First-principles data

According to DFT (PBEsol), tetragonal O6PbRu2Sn in P4/mmm (remark: doubtful) has a magnetic moment per atom of 0.32 μB per atom.